crystal & space group & system & functional & remark & result \\
\hline
AgTiO2F & Ima2 & - & r²SCAN & - & ΔE vs. competing phases 18 meV/atom \\
monoclinic Cs$_{12}$Ag$_5$BiAuTa$_5$Te$_{20}$Se$_4$ & C2 & neutral missing silver atom & r²SCAN & - & change in total supercell magnetisation on introducing a vacancy 0.80 Bohr magnetons \\
tetragonal MoPt$_3$ intermetallic & I4/mmm & - & r²SCAN & - & V/N 15 A^3/atom \\
orthorhombic thulium zirconium germanide TmZrGe$_4$ (102) surface & Amm2 & different surface termination & r²SCAN & - & surface formation energy 1.1 J/m2 \\
TiWFe4Al2 & I41/amd & - & r²SCAN & - & density 8.76 g/cm³; ΔE vs. competing phases -1 meV/atom; cohesive energy 5.05 eV per atom \\
monoclinic neodymium tantalum oxide NdTaO$_4$ (100) surface & P2$_1$/c & - & r²SCAN & 4f levels left out & valence band maximum below the vacuum level 5.9 eV \\
tetragonal indium selenide InSe & I4/mcm & - & HSE06 with spin-orbit coupling & - & offset of the lowest direct bandgap above the fundamental bandgap (HSE06 hybrid functional with spin–orbit interaction) 0.00 eV; HSE06 band gap reduction due to spin-orbit coupling 0.02 eV \\
zircon ThGeO$_4$ (100) surface & - & - & r²SCAN & - & surface formation energy 0.9 J/m2 \\